Calculated properties

Within hybrid DFT (HSE06), ordered Hg0.4Cd0.6Se0.2S0.8 (I-4m2) is found to have a calculated bandgap of 1.01 eV. Bi2Zr4O11 (C2/c) was studied in an optimally tuned hybrid with spin-orbit coupling, where its calculated bandgap equals 4.50 eV. Within DFT (r2SCAN), Ba2MgO3 (C2/c) is found to have an electronic contribution to the dielectric constant from r2SCAN of 3.72. Within DFT (r2SCAN), the (110) surface of SmRh3C (Pm-3m) is found to have a surface energy per unit area of 1.88 J/m2. Within DFT (r2SCAN), V3Mn2Ru (P4/mmm) is found to have a calculated bandgap of 0.00 eV. The (20-25) surface of Sm2Rh3Ge (R-3m) was studied in DFT (r2SCAN), where its surface energy per unit area equals 1.47 J/m2. Within DFT (r2SCAN), Ta8Rh (I4/mmm) is found to have a shear modulus G of 68 GPa and an elastic modulus of 184 GPa. Within DFT (r2SCAN), the (110) face of ordered CuGaTe0.5S1.5 (C2) is found to have a surface energy per unit area of 0.46 J/m2.